[r²SCAN] Fe2Co4AlSi [R-3m]: electrons per atom (filled shells, Si 3p) = 3.3, band centre from the Fermi level (filled shells, Si 3p) = -4.85 eV
[r²SCAN] Mg14GaAl [Amm2]: reflectance (450 nm) = 90 %, reflectance (550 nm) = 89 %, reflectance (633 nm) = 89 %, reflectance (650 nm) = 89 %